Simulation summary

Q: What does r2SCAN give for monoclinic AuPtSr₂ (space group P2₁/m)?
A: The average Sr Bader charge is 1.36 e, the average Pt Bader charge is -1.55 e and the average Au Bader charge is -1.18 e.

Task: estimate the r2SCAN result for cubic RhFe₃O (space group Pm-3m).
Answer: average Fe Bader charge 0.73 e, average Rh Bader charge -0.88 e and average O Bader charge -1.29 e